Simulation summary

Compound  Space group  Functional  Remark  Elastic constant C11 [GPa]  Elastic constant C12 [GPa]  Elastic constant C44 [GPa]
CsCl-type RhHf  -  SevenNet-l3i5 (machine-learned potential)  -  169.2  180.4  38.46
LaO2  Fm-3m  MACE-MPA-0 (machine-learned potential)  doubtful: the cell is unstable against strain in DFT  95.56  115.0  33.01